Simulation summary

r2SCAN molecular dynamics run on (100)-oriented TiN with 5.6 × 10¹⁴ hydrogen atoms/cm² added to its bare surface, recoil ejection of TiH from the surface, TiH kicked as a unit along the outward surface normal, shared ligands included, bound by 4 Ti-N and 3 H-Ti bonds, Ti 2.37 Å below the topmost atom, 0.71 nm² supercell, T = 0 K (remark: not checked against measurements) finished: outward translational energy of desorbed TiH (estimated, 9.044 eV recoil) = 0.32 eV, outward translational energy of desorbed TiH (estimated, 12.59 eV recoil) = 3.74 eV